tetragonal MgH2 by DFT-HSE06 -> computed electronic band gap 4.86 eV
zinc-blende BeS by HSE12s -> computed electronic band gap 4.11 eV; vs observed: band gap 5.5 eV